Calculated properties

DFT (PBEsol) predicts that MnGa in I41/amd has a B0 of 128 GPa.
r2SCAN meta-GGA predicts that the (0001) surface of ilmenite-type LiAsO3 in R-3 has a specific surface energy of 0.29 J/m2.